Simulation summary

With r2SCAN+rVV10, we obtain for trivalent Si center back-bonded to two N atoms and one O atom near the Si(001)/Si₂N₂O interface (3.4 Å into the amorphous Si2N2O from interface 2, total charge 0, reaction: Si-H + H2O → Si-OH + H2) (remark: one path at one site in one model; not checked against measurements) an activation barrier in the forward direction of 1.75 eV, a reverse reaction barrier of 2.29 eV and a reaction energy (negative = exothermic) of -0.54 eV.